Simulation summary

compound & space group & theory & result \\
\hline
Ga3Al3As4Sb2 & #8 & PET-OMat-S (machine-learned potential) & bulk modulus 55 GPa \\
PbAs2S4 & #166 & r²SCAN+rVV10 & energy of formation -0.26 eV per atom \\